Relaxed structures from a DFT study of interstitial H near the interface of SiO2 on relaxed Si0.25Ge0.75(001)

They can include metastable forms and reference structures, such as a clean host or a free molecule. Learned potentials proposed many of the starting structures, and made any amorphous part.

A periodic cell (Ge70H5O72Si66, charge -1), relaxed in r2SCAN:
213
Lattice="11.2212 0 0 0 11.2212 0 0.0683 0.5976 30.4881" pbc="T T T"
O 10.575 5.599 0.124
O 11.146 0.333 0.36
O 3.586 11.131 0.45
Ge 6.681 1.182 0.509
Ge 1.678 7.437 0.485
O 5.382 9.31 0.475
Si 4.805 4.835 0.704
Si 6.694 6.388 0.728
Si 0.983 1.5 0.811
Si 10.087 10.384 0.806
Si 9.649 4.51 0.898
Si 5.894 8.376 1.723
Si 2.768 0.383 1.821
Ge 5.672 2.946 1.924
Ge 2.914 5.823 1.868
Ge 8.352 0.19 2.029
Ge 0.1 8.655 1.953
Ge 11.061 3.045 2.112
Ge 8.314 5.752 2.333
Ge 4.179 1.608 3.33
Ge 1.467 4.412 3.335
Ge 4.305 7.265 3.288
Ge 7.057 9.824 3.327
Ge 1.581 10.03 3.314
Ge 9.868 7.277 3.421
Ge 9.716 1.599 3.517
Ge 7.012 4.193 3.592
Si 2.914 8.621 4.744
Ge 5.59 11.306 4.69
Ge 0.039 0.136 4.751
Si 2.831 3.005 4.76
Ge 5.569 5.743 4.798
Ge 0.033 5.785 4.778
Si 8.481 8.61 4.83
Si 8.437 2.936 4.99
Ge 1.438 1.593 6.139
Ge 1.475 7.22 6.128
Ge 7.064 7.164 6.148
Ge 6.997 1.483 6.194
Si 4.176 4.357 6.182
Si 9.861 4.377 6.203
Si 4.23 9.969 6.157
Si 9.857 9.976 6.177
Ge 5.63 8.585 7.543
Ge 2.844 0.148 7.551
Ge 5.586 2.948 7.562
Ge 0.025 2.977 7.574
Ge 2.816 5.763 7.569
Ge 8.458 5.755 7.584
Ge 0.027 8.585 7.567
Ge 8.458 11.336 7.586
Ge 4.2 1.563 9.023
Ge 9.835 1.565 8.998
Ge 7.049 4.32 8.991
Ge 1.432 4.35 9.013
Ge 4.221 7.184 8.98
Ge 9.83 7.183 9.014
Ge 7.048 9.94 9.005
Ge 1.451 9.961 9.007
Si 2.832 2.978 10.407
Si 8.463 2.953 10.394
Ge 5.602 5.734 10.381
Ge 11.208 5.723 10.419
Si 2.852 8.567 10.398
Si 8.426 8.572 10.4
Ge 5.631 11.355 10.417
Ge 11.234 11.359 10.417
Si 9.798 9.942 11.748
Ge 1.445 1.592 11.803
Ge 7.076 1.578 11.801
Si 4.204 4.348 11.773
Si 9.811 4.307 11.796
Ge 1.449 7.138 11.771
Ge 7.02 7.162 11.773
Si 4.23 9.936 11.771
Ge 11.175 8.527 13.096
Ge 5.638 3.027 13.166
Ge 11.226 2.978 13.241
Ge 2.818 5.689 13.219
Ge 8.405 5.704 13.152
Ge 5.578 8.537 13.206
Ge 8.476 11.341 13.197
Ge 2.884 11.363 13.15
Ge 1.378 9.942 14.435
Ge 4.307 1.579 14.575
Ge 9.827 7.066 14.553
Ge 7.077 9.89 14.589
Ge 9.826 1.566 14.666
Ge 1.446 4.307 14.745
Ge 6.977 4.436 14.684
Ge 4.134 7.146 14.665
Si 8.509 8.498 15.94
Si 2.651 8.57 15.922
Si 8.388 2.994 15.992
Ge 0.085 11.321 15.99
Ge 5.71 11.332 15.976
Si 2.879 2.833 16.075
Ge 11.223 5.778 16.13
Ge 5.542 5.85 16.178
Si 10.31 9.478 17.141
Ge 3.747 10.344 17.051
Si 2.035 0.844 17.194
Si 7.15 1.509 17.315
Si 0.831 7.783 17.256
Si 7.057 7.329 17.41
Si 4.27 4.205 17.46
Ge 9.887 4.163 17.486
H 10.913 3.11 17.931
O 8.4 0.789 18.122
O 7.771 6.251 18.386
O 6.445 8.495 18.393
H 3.985 9.969 18.506
Si 5.524 2.555 18.642
O 3.295 4.958 18.579
O 9.903 9.918 18.676
O 1.842 0.79 18.829
O 1.065 7.603 18.883
O 4.336 1.53 19.084
Si 8.899 5.467 19.236
Si 8.949 11.067 19.323
O 0.911 5.122 19.704
O 9.985 6.554 19.77
Si 2.905 1.442 19.901
Si 2.399 4.514 19.868
Si 6.609 9.118 19.889
O 7.64 10.355 19.945
O 2.322 2.944 20.033
O 6.284 3.067 19.98
Si 0.37 6.625 19.976
O 9.772 0.724 20.397
O 5.18 9.649 20.423
O 8.176 4.784 20.516
O 7.157 7.973 20.915
Si 6.75 4.195 21.027
O 5.605 5.33 21.061
O 3 5.106 21.233
O 4.071 7.46 21.238
O 3.192 0.725 21.272
O 0.731 7.129 21.455
Si 4.271 5.947 21.726
Si 4.42 8.981 21.711
Si 10.527 0.433 21.827
O 0.878 0.694 21.812
O 10.19 10.086 22.101
O 3.116 9.708 22.203
O 6.934 3.495 22.455
Si 6.997 8.037 22.534
Si 2.31 11.175 22.547
O 5.603 8.812 22.857
O 9.774 1.308 22.973
Si 0.564 6.942 23.047
O 6.985 6.536 23.136
O 8.239 8.771 23.206
O 4.29 5.842 23.344
O 11.078 5.528 23.392
Si 9.758 9.243 23.39
H 1.394 10.451 23.488
O 10.796 8.052 23.635
O 3.186 0.707 23.783
O 1.984 7.02 23.797
Si 6.603 3.12 23.991
O 5.205 2.367 24.156
Si 9.331 2.004 24.349
O 9.865 3.511 24.357
O 7.726 2.078 24.495
Si 3.256 6.329 24.492
Si 10.18 5.043 24.641
Si 7.243 6.014 24.649
O 9.713 10.094 24.736
O 6.628 4.524 24.826
Si 4.087 1.425 24.86
O 8.842 5.928 24.851
O 2.82 5.046 25.362
O 3.974 7.412 25.45
O 9.894 1.249 25.673
O 3.173 2.45 25.731
O 6.591 7.09 25.689
O 11.018 5.167 26.017
Si 10.28 10.929 25.952
O 4.795 11.647 25.968
O 0.664 10.792 26.125
Si 3.231 3.895 26.406
Si 5.24 7.644 26.425
O 5.252 9.204 26.876
O 4.677 4.212 27.065
Si 4.543 10.635 27.207
O 9.618 10.32 27.314
O 2.941 10.47 27.412
Si 1.455 11.054 27.509
O 2.211 3.888 27.645
Si 10.759 5.1 27.596
O 1.344 1.404 27.839
O 5.078 6.744 27.771
O 9.254 5.608 27.952
O 10.964 3.585 28.175
Si 5.266 5.19 28.193
O 6.823 4.765 28.343
O 0.598 6.12 28.294
Si 1.205 2.898 28.399
Si 10.318 9.785 28.666
O 0.659 10.251 28.68
O 5.078 11.194 28.663
O 10.348 8.186 28.874
Si 8.093 5.445 29.059
Si 0.18 7.11 29.506
O 4.536 5.006 29.633
O 7.556 6.842 29.741
H 7.444 2.332 29.759
O 9.501 10.425 29.906
O 1.585 2.869 29.968
O 8.69 4.49 30.25
Si 5.112 11.351 30.29
H 2.757 9.06 30.461

A periodic cell (Ge70H5O72Si66, net moment 1 μB), relaxed in r2SCAN:
213
Lattice="11.2212 0 0 0 11.2212 0 0.0683 0.5976 30.4881" pbc="T T T"
O 10.584 5.574 0.126
O 11.118 0.301 0.359
O 5.37 9.31 0.431
O 3.557 11.122 0.436
Ge 6.65 1.185 0.475
Ge 1.667 7.451 0.496
Si 4.797 4.852 0.733
Si 6.678 6.409 0.743
Si 0.953 1.468 0.811
Si 10.046 10.369 0.811
Si 9.628 4.507 0.894
Si 5.869 8.399 1.709
Si 2.752 0.376 1.818
Ge 5.66 2.946 1.92
Ge 2.9 5.836 1.878
Ge 8.319 0.2 2.016
Ge 0.076 8.654 1.958
Ge 11.044 3.039 2.095
Ge 8.308 5.76 2.33
Ge 4.167 1.61 3.321
Ge 1.449 4.413 3.323
Ge 4.293 7.285 3.285
Ge 7.034 9.837 3.319
Ge 1.566 10.032 3.312
Ge 9.858 7.278 3.425
Ge 9.701 1.601 3.506
Ge 7.007 4.197 3.584
Ge 0.03 0.147 4.742
Ge 5.58 0.097 4.688
Si 2.825 3.015 4.747
Si 2.906 8.634 4.745
Ge 0.029 5.79 4.776
Ge 5.567 5.756 4.784
Si 8.471 8.624 4.818
Si 8.435 2.947 4.983
Ge 1.436 1.605 6.127
Ge 1.474 7.226 6.121
Ge 7.064 7.175 6.138
Ge 6.996 1.494 6.186
Si 4.176 4.369 6.165
Si 9.861 4.385 6.199
Si 4.226 9.982 6.156
Si 9.855 9.987 6.166
Ge 2.845 0.169 7.543
Ge 5.592 2.968 7.548
Ge 5.636 8.6 7.534
Ge 0.034 2.992 7.566
Ge 2.825 5.776 7.558
Ge 8.463 5.772 7.574
Ge 0.031 8.6 7.554
Ge 8.466 11.351 7.575
Ge 4.211 1.585 9.009
Ge 9.849 1.578 8.985
Ge 7.058 4.336 8.98
Ge 1.446 4.367 9.003
Ge 4.233 7.195 8.967
Ge 9.84 7.199 9.002
Ge 1.458 9.977 8.995
Ge 7.063 9.953 8.993
Si 2.852 3.003 10.397
Si 8.484 2.973 10.375
Ge 11.227 5.749 10.404
Ge 5.621 5.757 10.372
Si 2.871 8.587 10.378
Si 8.446 8.59 10.392
Ge 0.025 11.375 10.41
Ge 5.651 11.377 10.395
Si 4.26 9.951 11.745
Si 9.816 9.96 11.748
Ge 1.47 1.608 11.784
Ge 7.105 1.594 11.777
Si 9.835 4.331 11.774
Si 4.225 4.375 11.765
Ge 1.467 7.172 11.752
Ge 7.044 7.182 11.766
Ge 5.679 3.048 13.137
Ge 8.443 5.731 13.139
Ge 11.209 8.559 13.098
Ge 2.921 11.375 13.119
Ge 0.033 3.002 13.21
Ge 2.846 5.74 13.199
Ge 5.612 8.572 13.195
Ge 8.488 11.357 13.193
Ge 1.429 9.973 14.432
Ge 4.365 1.576 14.526
Ge 9.862 7.094 14.549
Ge 9.859 1.586 14.631
Ge 7.098 9.911 14.614
Ge 1.472 4.349 14.697
Ge 7.018 4.451 14.659
Ge 4.163 7.2 14.651
Si 2.695 8.619 15.947
Si 2.94 2.873 15.958
Si 8.432 3.003 15.964
Si 8.561 8.527 15.956
Ge 0.131 11.371 15.965
Ge 5.727 11.357 16.01
Ge 0.039 5.797 16.116
Ge 5.591 5.892 16.128
Si 10.392 9.515 17.127
Ge 3.732 10.42 17.116
Si 2.053 0.99 17.154
Si 7.209 1.539 17.316
Si 0.881 7.79 17.254
Si 4.307 4.236 17.351
Si 7.104 7.335 17.402
Ge 9.924 4.167 17.456
H 10.947 3.119 17.919
O 8.418 0.824 18.198
O 3.241 4.975 18.395
O 7.757 6.213 18.378
O 6.521 8.511 18.411
Si 5.59 2.643 18.593
H 3.963 10.048 18.579
O 10.058 10.01 18.669
O 1.839 1.239 18.788
O 1.109 7.58 18.887
O 4.432 1.578 19.08
Si 8.916 5.447 19.206
Si 9.062 11.097 19.337
O 0.947 5.098 19.74
O 10.003 6.551 19.698
Si 3.003 1.672 19.836
Si 2.518 4.713 19.817
Si 6.772 9.081 19.908
O 6.284 3.164 19.966
Si 0.375 6.609 19.959
O 7.843 10.282 20.011
O 2.718 3.194 20.309
O 9.884 0.766 20.428
O 8.232 4.793 20.536
O 5.389 9.66 20.532
O 3.107 5.708 20.927
O 7.304 7.866 20.867
Si 6.769 4.276 21.015
O 5.679 5.47 20.999
O 3.078 0.736 21.138
O 0.633 7.132 21.457
Si 4.412 6.099 21.771
Si 10.432 0.554 21.943
O 4.412 7.7 21.898
Si 4.949 9.229 22.054
O 10.318 10.187 22.203
O 0.746 0.992 22.26
O 2.135 9.922 22.412
Si 2.227 11.537 22.441
O 6.846 3.583 22.466
Si 7.373 7.928 22.486
O 6.351 9.114 22.94
O 9.473 1.34 22.969
Si 0.625 6.928 23.049
O 8.878 8.158 22.961
H 1.663 9.458 23.114
O 6.935 6.54 23.187
O 4.281 5.486 23.27
O 10.902 5.686 23.442
Si 10.015 9.176 23.405
O 2.085 6.755 23.661
O 0.12 8.316 23.73
O 3.007 0.774 23.787
Si 6.458 3.205 23.988
O 5.106 2.335 24.083
Si 9.196 2.047 24.392
O 9.951 3.464 24.381
Si 3.338 6.127 24.424
O 7.619 2.266 24.589
Si 10.127 5.026 24.691
Si 7.156 6.007 24.708
O 9.556 9.946 24.728
Si 4.028 1.415 24.865
O 6.389 4.585 24.854
O 8.726 5.776 24.94
O 4.061 7.317 25.248
O 2.877 4.966 25.421
O 9.694 1.15 25.643
O 3.141 2.379 25.799
O 6.611 7.128 25.752
Si 10.11 10.842 25.934
O 4.741 11.559 25.869
O 10.996 5.191 26.035
O 0.513 10.761 26.035
Si 5.182 7.599 26.387
Si 3.218 3.822 26.49
O 5.092 9.149 26.849
O 4.656 4.064 27.174
Si 4.438 10.607 27.166
O 9.501 10.239 27.31
O 2.823 10.522 27.287
Si 1.323 11.063 27.419
Si 10.73 5.137 27.619
O 1.164 1.411 27.732
O 2.138 3.859 27.66
O 4.934 6.659 27.682
O 9.23 5.664 27.955
O 10.892 3.617 28.195
Si 5.232 5.152 28.212
O 6.808 4.809 28.314
O 0.591 6.143 28.294
Si 1.107 2.875 28.39
O 0.575 10.246 28.601
O 4.969 11.169 28.614
Si 10.242 9.757 28.668
O 10.308 8.169 28.908
Si 8.065 5.487 29.058
Si 0.173 7.115 29.527
H 7.419 2.342 29.73
O 4.53 5.021 29.661
O 7.512 6.876 29.737
O 1.544 2.787 29.933
O 9.451 10.425 29.903
O 8.655 4.519 30.238
Si 5.07 11.346 30.253
H 2.729 9.08 30.452

A periodic cell (Ge70H5O72Si66, charge +1), relaxed in r2SCAN:
213
Lattice="11.2212 0 0 0 11.2212 0 0.0683 0.5976 30.4881" pbc="T T T"
O 10.579 5.559 0.094
O 11.129 0.332 0.339
O 3.57 11.14 0.44
Ge 6.678 1.202 0.505
Ge 1.679 7.445 0.504
O 5.377 9.315 0.454
Si 4.814 4.869 0.725
Si 6.698 6.422 0.735
Si 0.967 1.493 0.811
Si 10.078 10.39 0.833
Si 9.627 4.504 0.887
Si 5.883 8.4 1.729
Si 2.757 0.391 1.825
Ge 5.664 2.962 1.923
Ge 2.913 5.836 1.883
Ge 8.342 0.209 2.037
Ge 0.097 8.666 1.968
Ge 11.047 3.048 2.099
Ge 8.319 5.768 2.323
Ge 4.169 1.624 3.325
Ge 1.451 4.421 3.328
Ge 4.302 7.288 3.293
Ge 7.043 9.846 3.329
Ge 1.58 10.044 3.322
Ge 9.863 7.289 3.426
Ge 9.711 1.614 3.521
Ge 7.01 4.213 3.586
Ge 5.581 0.107 4.692
Ge 0.033 0.151 4.751
Si 2.822 3.021 4.754
Ge 0.029 5.799 4.778
Ge 5.567 5.763 4.794
Si 2.911 8.64 4.75
Si 8.472 8.628 4.825
Si 8.433 2.958 4.986
Ge 1.433 1.61 6.134
Ge 1.47 7.236 6.125
Ge 7.059 7.184 6.146
Ge 6.992 1.505 6.189
Si 4.17 4.377 6.171
Si 9.856 4.396 6.202
Si 4.226 9.99 6.158
Si 9.851 9.993 6.172
Ge 2.839 0.169 7.546
Ge 5.626 8.607 7.54
Ge 0.022 2.995 7.569
Ge 5.581 2.973 7.552
Ge 2.814 5.783 7.562
Ge 8.454 5.777 7.578
Ge 0.022 8.605 7.559
Ge 8.455 11.357 7.579
Ge 4.197 1.588 9.01
Ge 9.834 1.585 8.991
Ge 7.043 4.344 8.982
Ge 1.431 4.37 9.003
Ge 4.216 7.205 8.974
Ge 9.825 7.207 9.005
Ge 1.446 9.983 8.998
Ge 7.046 9.963 8.998
Si 2.834 3.002 10.396
Si 8.459 2.977 10.379
Ge 11.205 5.746 10.401
Ge 5.601 5.76 10.373
Si 2.846 8.59 10.388
Si 8.425 8.595 10.391
Ge 5.628 11.383 10.401
Ge 11.234 11.381 10.411
Si 9.796 9.967 11.738
Ge 1.452 1.615 11.792
Ge 7.073 1.605 11.785
Si 9.809 4.334 11.776
Si 4.203 4.372 11.762
Ge 1.439 7.161 11.755
Ge 7.02 7.187 11.765
Si 4.228 9.964 11.752
Ge 8.41 5.727 13.14
Ge 11.164 8.545 13.085
Ge 2.892 11.384 13.142
Ge 11.229 3.01 13.213
Ge 5.644 3.057 13.155
Ge 2.815 5.718 13.197
Ge 5.577 8.574 13.186
Ge 8.471 11.369 13.179
Ge 1.378 9.956 14.411
Ge 4.327 1.602 14.563
Ge 9.827 1.603 14.63
Ge 9.814 7.093 14.553
Ge 4.13 7.185 14.629
Ge 7.074 9.923 14.576
Ge 1.438 4.341 14.718
Ge 6.987 4.462 14.677
Si 8.487 8.53 15.94
Si 2.653 8.592 15.908
Ge 0.064 11.342 15.943
Si 2.87 2.858 16.03
Si 8.412 3.02 15.983
Ge 5.743 11.37 15.991
Ge 11.233 5.821 16.122
Ge 5.552 5.918 16.14
Ge 3.76 10.364 17.021
Si 2.024 0.845 17.108
Si 10.299 9.507 17.107
Si 0.827 7.833 17.246
Si 7.199 1.552 17.337
Si 4.254 4.28 17.361
Si 7.032 7.392 17.44
Ge 9.891 4.216 17.473
H 10.901 3.174 17.978
O 8.394 0.892 18.293
O 7.719 6.298 18.425
Si 5.534 2.662 18.549
O 3.254 5.057 18.465
O 6.445 8.541 18.497
H 3.955 10.011 18.495
O 9.883 9.931 18.655
O 1.842 0.777 18.774
O 1.025 7.698 18.903
O 4.351 1.601 18.987
Si 8.88 5.508 19.219
Si 8.998 11.075 19.371
O 0.856 5.204 19.649
Si 2.905 1.565 19.704
Si 2.34 4.594 19.714
O 2.239 3.016 19.849
O 9.931 6.62 19.8
O 6.197 3.152 19.956
Si 0.316 6.701 19.957
Si 6.635 9.168 19.971
O 7.707 10.362 20.065
O 9.954 0.61 20.467
O 8.162 4.817 20.516
O 5.212 9.723 20.571
Si 6.716 4.264 20.979
O 5.601 5.45 21.007
O 2.973 5.102 21.107
O 7.078 8.014 21.05
O 3.155 0.963 21.173
O 3.937 7.506 21.247
O 0.696 7.144 21.471
Si 4.211 5.954 21.616
Si 4.363 8.985 21.728
Si 10.527 11.453 21.939
O 3.09 9.811 22.247
O 10.014 9.936 22.16
O 0.914 11.434 22.209
O 6.844 3.566 22.422
Si 2.522 11.345 22.379
Si 6.899 7.978 22.647
O 9.869 1.219 23.03
Si 0.497 6.902 23.043
O 5.42 8.687 23.006
O 4.181 5.768 23.241
O 6.866 6.474 23.213
O 11.108 5.451 23.393
O 8.079 8.716 23.415
Si 9.628 9.135 23.492
O 10.684 7.947 23.682
O 3.081 0.664 23.804
O 1.932 7.054 23.817
Si 6.572 3.083 23.929
O 5.197 2.254 24.054
H 4.597 8.107 24.331
Si 9.334 1.948 24.364
O 7.725 2.05 24.373
O 9.917 3.432 24.377
Si 3.212 6.302 24.393
Si 10.204 4.97 24.649
Si 7.237 5.912 24.691
Si 4.048 1.444 24.847
O 8.832 5.821 24.802
O 9.691 10.043 24.785
O 6.568 4.444 24.853
O 4.181 7.574 25.097
O 2.954 5.238 25.527
O 3.144 2.572 25.572
O 9.797 1.196 25.719
O 6.647 7.037 25.747
O 11.028 5.16 26.015
Si 10.227 10.891 26.011
O 4.692 11.658 25.965
O 0.623 10.775 26.119
Si 3.245 3.916 26.441
Si 5.322 7.654 26.441
O 5.239 9.209 26.828
O 4.69 4.084 27.126
Si 4.492 10.642 27.23
O 9.579 10.277 27.358
O 2.899 10.407 27.375
Si 1.423 11.037 27.51
O 2.18 3.876 27.616
Si 10.76 5.105 27.607
O 4.855 6.666 27.596
O 1.374 1.402 27.775
O 9.255 5.63 27.927
O 10.95 3.574 28.152
Si 5.238 5.166 28.189
O 6.819 4.884 28.254
O 0.613 6.117 28.282
Si 1.183 2.878 28.392
Si 10.296 9.76 28.715
O 0.629 10.266 28.686
O 5.04 11.189 28.654
O 10.36 8.164 28.878
Si 8.088 5.507 29.044
Si 0.203 7.096 29.521
O 4.543 5.062 29.63
H 7.419 2.339 29.734
O 7.53 6.899 29.712
O 1.578 2.839 29.944
O 9.48 10.4 29.942
O 8.647 4.526 30.221
Si 5.103 11.367 30.308
H 2.742 9.062 30.437

A periodic cell (Ge70H5O72Si66, charge +1), relaxed in r2SCAN:
213
Lattice="11.2212 0 0 0 11.2212 0 0.0683 0.5976 30.4881" pbc="T T T"
O 10.59 5.608 0.119
O 11.148 0.336 0.373
Ge 1.679 7.44 0.439
O 3.591 11.127 0.448
Ge 6.682 1.175 0.481
O 5.386 9.307 0.464
Si 4.806 4.83 0.679
Si 6.708 6.379 0.704
Si 0.987 1.506 0.797
Si 10.088 10.382 0.784
Si 9.661 4.509 0.864
Si 5.9 8.375 1.704
Si 2.776 0.378 1.811
Ge 2.907 5.824 1.842
Ge 5.674 2.941 1.909
Ge 0.105 8.645 1.934
Ge 8.348 0.196 2.017
Ge 11.06 3.052 2.108
Ge 8.326 5.746 2.317
Ge 4.183 1.614 3.313
Ge 1.469 4.417 3.311
Ge 4.295 7.265 3.258
Ge 7.066 9.824 3.307
Ge 1.576 10.026 3.289
Ge 9.868 7.277 3.394
Ge 9.71 1.604 3.493
Ge 7.014 4.194 3.564
Ge 0.041 0.138 4.742
Si 2.913 8.619 4.738
Ge 5.593 11.307 4.686
Si 2.835 3.01 4.755
Ge 0.034 5.787 4.774
Ge 5.565 5.758 4.784
Si 8.479 8.609 4.825
Si 8.429 2.939 4.989
Ge 1.441 1.594 6.121
Ge 1.477 7.219 6.11
Ge 7.065 7.163 6.134
Si 4.231 9.968 6.139
Ge 6.997 1.48 6.182
Si 4.184 4.36 6.16
Si 9.86 4.377 6.184
Si 9.861 9.976 6.157
Ge 2.846 0.148 7.553
Ge 0.027 2.976 7.577
Ge 5.583 2.952 7.571
Ge 2.823 5.766 7.575
Ge 8.454 5.755 7.59
Ge 0.028 8.586 7.572
Ge 5.63 8.584 7.551
Ge 8.461 11.331 7.592
Ge 4.2 1.561 9.018
Ge 9.834 1.566 8.988
Ge 7.049 4.321 8.986
Ge 1.437 4.35 9.003
Ge 4.222 7.184 8.975
Ge 9.832 7.183 9.005
Ge 7.048 9.94 9
Ge 1.454 9.962 8.998
Si 2.83 2.977 10.424
Si 8.461 2.951 10.41
Ge 5.603 5.738 10.404
Ge 11.212 5.726 10.433
Si 2.849 8.567 10.414
Si 8.426 8.569 10.416
Ge 5.632 11.356 10.435
Ge 11.236 11.362 10.43
Si 9.802 9.943 11.748
Ge 1.442 1.59 11.808
Ge 7.075 1.578 11.809
Si 4.204 4.346 11.78
Si 9.815 4.308 11.798
Ge 1.453 7.136 11.776
Ge 7.023 7.164 11.782
Si 4.231 9.932 11.774
Ge 11.175 8.527 13.12
Ge 5.639 3.027 13.195
Ge 2.818 5.688 13.245
Ge 8.408 5.703 13.176
Ge 5.575 8.538 13.233
Ge 8.479 11.341 13.219
Ge 2.884 11.361 13.17
Ge 11.226 2.978 13.265
Ge 1.383 9.939 14.447
Ge 4.305 1.572 14.59
Ge 9.831 7.063 14.567
Ge 7.083 9.888 14.602
Ge 9.831 1.561 14.685
Ge 6.98 4.438 14.706
Ge 4.133 7.147 14.682
Ge 1.446 4.305 14.765
Si 2.652 8.573 15.944
Si 8.394 2.999 16.016
Si 8.508 8.494 15.957
Ge 0.088 11.314 16.011
Ge 5.709 11.328 15.997
Si 2.882 2.828 16.094
Ge 11.218 5.773 16.158
Ge 5.54 5.85 16.204
Ge 3.751 10.339 17.079
Si 2.041 0.839 17.217
Si 10.306 9.471 17.162
Si 7.157 1.506 17.33
Si 0.831 7.783 17.275
Si 7.056 7.333 17.435
Si 4.266 4.205 17.48
Ge 9.891 4.158 17.524
H 10.923 3.101 17.942
O 8.413 0.78 18.109
O 7.775 6.242 18.385
O 6.446 8.502 18.401
H 4 9.962 18.53
O 3.284 4.954 18.582
Si 5.522 2.55 18.663
O 9.89 9.907 18.687
O 1.839 0.781 18.841
O 1.072 7.607 18.892
O 4.323 1.536 19.085
Si 8.898 5.478 19.263
Si 8.946 11.068 19.334
O 0.904 5.13 19.705
O 9.987 6.57 19.769
Si 2.895 1.444 19.922
Si 2.387 4.515 19.881
Si 6.602 9.128 19.905
O 7.622 10.375 19.939
O 2.304 2.943 20.028
O 6.301 3.069 19.978
Si 0.372 6.635 19.993
O 9.777 0.731 20.389
O 5.167 9.65 20.423
O 8.175 4.792 20.533
O 7.161 7.986 20.921
Si 6.748 4.198 21.041
O 5.597 5.325 21.055
O 2.997 5.102 21.239
O 4.066 7.457 21.231
O 3.198 0.729 21.285
O 0.738 7.145 21.461
Si 4.269 5.948 21.73
Si 4.408 8.977 21.714
Si 10.527 0.427 21.823
O 0.879 0.679 21.797
O 10.173 10.082 22.086
O 3.099 9.701 22.197
O 6.928 3.489 22.46
Si 6.992 8.041 22.544
Si 2.302 11.168 22.555
O 5.592 8.811 22.856
O 9.773 1.304 22.964
O 6.981 6.535 23.134
Si 0.567 6.957 23.056
O 8.23 8.775 23.222
O 4.29 5.847 23.345
O 11.082 5.538 23.383
Si 9.751 9.249 23.387
H 1.381 10.454 23.496
O 10.792 8.062 23.638
O 3.181 0.698 23.785
O 1.985 7.033 23.805
Si 6.601 3.115 23.999
O 5.197 2.373 24.163
Si 9.327 2.008 24.335
O 9.844 3.519 24.314
O 7.722 2.067 24.495
Si 3.254 6.332 24.493
Si 10.176 5.042 24.619
Si 7.248 6.013 24.646
O 9.719 10.117 24.724
O 6.636 4.522 24.83
O 8.848 5.937 24.848
Si 4.081 1.423 24.856
O 2.814 5.043 25.355
O 3.975 7.406 25.461
O 9.909 1.272 25.665
O 3.161 2.439 25.734
O 6.596 7.086 25.691
Si 10.286 10.95 25.938
O 11.017 5.134 26
O 4.791 11.642 25.963
O 0.668 10.804 26.128
Si 3.226 3.891 26.392
Si 5.247 7.641 26.423
O 5.259 9.199 26.881
O 4.673 4.206 27.052
Si 4.542 10.627 27.191
O 9.617 10.34 27.302
O 2.944 10.458 27.422
Si 1.46 11.051 27.509
O 2.214 3.892 27.643
Si 10.76 5.085 27.573
O 5.089 6.742 27.776
O 1.357 1.396 27.87
O 9.257 5.6 27.938
O 10.967 3.583 28.185
Si 5.263 5.184 28.173
O 6.817 4.748 28.348
O 0.591 6.12 28.27
Si 1.212 2.9 28.391
Si 10.313 9.79 28.642
O 0.656 10.243 28.68
O 5.079 11.195 28.653
O 10.33 8.19 28.866
Si 8.093 5.436 29.033
Si 0.168 7.112 29.469
O 4.532 4.999 29.622
H 7.451 2.35 29.75
O 7.566 6.837 29.728
O 9.498 10.425 29.897
O 1.589 2.886 29.972
O 8.694 4.489 30.237
Si 5.11 11.343 30.267
H 2.771 9.067 30.457
